Compound; System; Functional; Remark; Result
amorphous InGaZnO4 with 6.9 × 10¹⁴ OH groups/cm²; reaction O-H* + AlMe2(OiPr) → O-AlMe(OiPr)* + CH4 (first ligand exchange), 1.16 nm² surface cell; r2SCAN+rVV10; "one patch of a glass that a learned potential made; the saddle covers only part of the step"; "TS bond length of the new H-C bond 1.24 angstrom; TS bond length of the new Al-O bond 3.10 angstrom; saddle-point distance R(O···H) of the bond broken in the reaction 1.45 angstrom; saddle-point distance R(Al···C) of the bond broken in the reaction 2.20 angstrom; lower limit of the transition-state imaginary vibrational frequency 444 cm⁻¹"
bare Rh(111); "reaction Me* + H* → CH4 (ligand's removal by adsorbed hydrogen; following CH4 → Me* + H*), 0.99 nm² cell"; r2SCAN+rVV10; "r2SCAN+rVV10's magnetism here may be an artefact; the reference surface isn't in its lowest form"; "transition-state interatomic distance of the H–C bond made in the reaction 1.56 angstrom; TS bond length r(H–Rh), shortest of 3 bonds broken in the reaction 1.63 angstrom; length of the longest of 3 scissile H–Rh bonds in the TS geometry 2.24 angstrom; TS bond length r(C–Rh), shortest of 3 bonds broken in the reaction 2.18 angstrom; length of the longest of 3 scissile C–Rh bonds in the TS geometry 3.58 angstrom; lower limit of the transition-state imaginary frequency 954 cm⁻¹"
amorphous SiO2 with 4.1 OH per nm²; "reaction O-H* + (O)2GaMe* → (O)3Ga* + CH4 (later ligand exchange; following O-H* + GaMe3 → O-GaMe2* + CH4 and then O-H* + O-GaMe2* → (O)2GaMe* + CH4; the grafted Ga is bonded to two O of the surface), 1.45 nm² cell"; r2SCAN+rVV10; one patch of a glass that a learned potential made; "transition-state interatomic distance of the H–C bond made in the reaction 1.37 angstrom; transition-state interatomic distance of the Ga–O bond made in the reaction 2.06 angstrom; transition-state interatomic distance of the O–H bond broken in the reaction 1.34 angstrom; transition-state interatomic distance of the Ga–C bond broken in the reaction 2.12 angstrom; lower limit of the transition-state imaginary frequency 1311 cm⁻¹"
Cu2O(100) model of the Cu native oxide, with 5.6 bridging OH sites per nm²; reaction O-H* + Ru(EtCp)2 → O-Ru(EtCp)* + EtCpH (Ru(EtCp)2 = bis(ethylcyclopentadienyl)ruthenium), 1.43 nm² surface unit cell; r2SCAN+rVV10; -; "dTS(H–C) of the bond formed in the reaction 1.35 angstrom; dTS(Ru–O) of the bond formed in the reaction 2.21 angstrom; O–H separation at the saddle point for the bond that breaks 1.25 angstrom; lower limit of the transition-state imaginary frequency 1175 cm⁻¹"
H-saturated Ge(100)-(2×1) dimer surface, one H per dimer atom; reaction Ge-H* + AlMe3 → Ge-AlMe2* + CH4 (ligand exchange on a hydrogen-ended surface), surface cell area 1.28 nm²; r2SCAN+rVV10; -; "transition-state interatomic distance of the H–C bond made in the reaction 1.57 angstrom; transition-state interatomic distance of the Al–Ge bond made in the reaction 2.73 angstrom; transition-state interatomic distance of the Ge–H bond broken in the reaction 1.86 angstrom; transition-state interatomic distance of the Al–C bond broken in the reaction 2.10 angstrom; lower limit of the transition-state imaginary frequency 997 cm⁻¹"
otherwise H-covered GaN(0001), strained by +1.5% in its plane; "reaction NH3(g) + CH3* → NH2* + CH4(g) (exchange with a surface group; the molecule's H atom bonds to the surface group's C atom, and the rest of the molecule stays on the surface) at a surface Ga atom, H on three top atoms in four, a neighbouring Ga bears H, 1.08 nm² cell"; r2SCAN+rVV10; -; "transition-state interatomic distance of the H–C bond made in the reaction 1.27 angstrom; transition-state interatomic distance of the N–H bond broken in the reaction 1.55 angstrom; transition-state interatomic distance of the Ga–C bond broken in the reaction 2.24 angstrom; lower limit of the transition-state imaginary frequency 849 cm⁻¹"
hydroxylated β-Ga2O3(010), with 5.8 terminal OH and 5.8 bridging OH per nm²; reaction O-H* + InEt3 → O-InEt2* + C2H6 (first ligand exchange), 1.37 nm² cell; r2SCAN+rVV10; -; "transition-state interatomic distance of the H–C bond made in the reaction 1.48 angstrom; transition-state interatomic distance of the In–O bond made in the reaction 3.12 angstrom; transition-state interatomic distance of the O–H bond broken in the reaction 1.21 angstrom; transition-state interatomic distance of the In–C bond broken in the reaction 2.40 angstrom; lower limit of the transition-state imaginary frequency 1078 cm⁻¹"
W(110) (clean surface); "reaction C7H5O* + H2O → benzaldehyde + OH* at a full inhibitor layer of benzaldehyde (bound by benzaldehyde → C7H5O* + ½ H2; 2.0 per nm²), 1.48 nm² surface unit cell"; r2SCAN+rVV10; -; "dTS(H–C) of the bond formed in the reaction 1.56 angstrom; O–H separation at the saddle point for the bond that breaks 1.26 angstrom; O–W separation at the saddle point for the bond that breaks 2.01 angstrom; smallest of the 13 scissile carbon–tungsten bond distances at the transition state 2.15 angstrom; longest of the 13 scissile C–W bond lengths in the TS geometry 2.79 angstrom; lower limit of the transition-state imaginary frequency 1470 cm⁻¹"